Q: What does DFT-r2SCAN give for GaZnCo$_{2}$Pt$_{2}$Hf$_{2}$ (space group P$\bar{4}$m2) (under an applied pressure of 1.5 GPa) (remark: doubtful)?
A: The volume is 15 Å³/atom.

Task: estimate the DFT-HSE06 result for Sc$_{2}$Ba$_{2}$O$_{5}$ (space group P4/mmm) (under an applied pressure of 20 GPa).
Answer: elastic constant C33 231.4 GPa, elastic constant C44 68.09 GPa, Poisson's ratio (Hill average) 0.344, longitudinal speed of sound in a polycrystal 6.890 km/s, transverse speed of sound in a polycrystal 3.362 km/s and elastic Debye temperature 469.9 K

Task: estimate the BEEF-vdW result for Ni$_{7}$Fe$_{6}$Pt (space group P4/mmm) (under an applied pressure of 1.5 GPa).
Answer: spin polarisation near the Fermi level -49.99 % and largest spin moment on one atom 2.694 μB

Task: estimate the AM05 result for RuAl2 (space group Fddd) (+2% biaxial strain in the (001) plane, other dimensions held) (remark: doubtful: the gap is so narrow that the bands may be crossed or inverted).
Answer: computed smallest direct gap 1.149 eV

Q: What does GAM give for TiNbRh2Cu (space group Ama2)?
A: The density of states within about 0.4 eV of the Fermi level is 0.887 states/eV per atom.

Q: What does DFT-PBEsol give for InGaCdO4 (space group R3m)?
A: The volume is 13 Å³/atom.

Task: estimate the PET-MAD-S 1.6 (machine-learned potential) result for SnInAl$_{2}$Cu$_{2}$Sc$_{2}$ (space group Cmmm) (ε$_{biax}$ = +2.25% in the (100) plane).
Answer: volume 18 Å³/atom

Task: estimate the DFT (LDA) result for SnGeSe2 (space group Pm) (+0.75% uniaxial strain along [010]).
Answer: hole mass (harmonic mean over directions) 0.339 m_e